Calculated properties

Task: estimate the SevenNet-0 (machine-learned potential) result for SnSiO4 [Pmma].
Answer: volume 23 Å³/atom

Q: What does PBEsol give for L12 Pt3Zn?
A: The lowest optical-branch frequency at the BZ center (negative for an imaginary mode) is 111.5 cm^-1.

Q: What does HSE06@PBE give for HfGeO4 [I4_1/a] (+4.5% shear strain between [100] and [001])?
A: The computed bandgap energy is 6.2 eV.

Task: estimate the r²SCAN result for AuScBr4 [C2/m] (remark: doubtful: it includes the strain energy of another functional's geometry).
Answer: formation enthalpy -1.4 eV atom⁻¹

Task: estimate the PET-MAD-S 1.6 (machine-learned potential) result for In2GaSb3 [P3m1].
Answer: volume 33 Å³/atom

Task: estimate the PBEsol result for MgCd3Cu2O6 [P3m1] (+0.8% biaxial strain in the (0001) plane).
Answer: near-Fermi-level density of states (DOS, window half-width ≈ 0.4 eV) 0.301 states/eV per atom, ΔE vs. the undeformed cell 0.514 meV per atom and average in-plane stress (σ_xx + σ_yy)/2 (tensile > 0) 1.014 GPa

Task: estimate the PBEsol result for ScGe2SbSe5 [P3m1].
Answer: hole eff. mass (directional harmonic avg.) 0.914 m0

Task: estimate the PBE result for Y12Cr6In [R-3].
Answer: volume 26 Å³/atom

Task: estimate the MACE-MPA-0 (machine-learned potential) result for ScSbSeTe2 [Imm2].
Answer: lowest optical-branch frequency at the BZ center (negative for an imaginary mode) -69.31 cm^-1

Task: estimate the PW91 result for rutile MnF2 [P4_2/mnm] (remark: not the ground state).
Answer: net magnetic moment μ 1.7 Bohr magnetons per atom

Q: What does vdW-DF-cx give for BaCaHf2O6 [P4mm]?
A: The computed E_g^dir is 3.773 eV.

Q: What does r²SCAN give for Mo2Al2CN3 [P3m1]?
A: The near-Fermi-level density of states (DOS, window half-width ≈ 0.2 eV) is 0.313 states/eV per atom.